We ran LDA on r²SCAN+rVV10 geometries on a free-standing (-111) film of 6 cation layers cut from monoclinic (P21/c) Hf0.5Zr0.5O2 (Hf and Zr in alternate planes, bare, doped with 1 Ta for Hf and 1 N for O per 44 Å² cell, dopants in the middle layers) (remark: not checked against measurements) and found that its dissolution energy of monoclinic TaON in the host, releasing monoclinic HfO<sub>2</sub> is 0.530 eV per Ta and its magnitude of the change in the vacuum-level step ΔE<sub>vac</sub> due to doping is 0.14 eV.

When an unsupported (101) nanosheet comprising 6 cationic layers of t-ZrO<sub>2</sub> (P42/nmc) (subsurface co-doped with 1 Ta for Zr and 1 N for O per 45 Å² cell (second cation layer), clean, cell for indices 3.6 × 3.6 × 5.2 Å) is calculated with r²SCAN on r²SCAN+rVV10 geometries (remark: not checked against measurements), the dissolution energy of monoclinic TaON in the host, releasing monoclinic ZrO<sub>2</sub> is 0.420 eV per Ta and the vacuum-level offset of the doped film minus that of the undoped film (dopant-side face relative to the opposite face) is -0.81 eV.

We ran LDA on r²SCAN+rVV10 geometries on a free-standing (001) slab of monoclinic (P21/c) HfO<sub>2</sub> with 6 cation layers ((2×1) surface supercell, unpassivated, 1 Ta_Hf + 1 N_O per 53 Å², dopants in the top cation layer) (remark: not checked against measurements) and found that its dissolution energy of monoclinic TaON in the host, releasing monoclinic HfO<sub>2</sub> is -0.071 eV per Ta and its vacuum-level offset of the doped film minus that of the undoped film (dopant-side face relative to the opposite face) is -0.39 eV.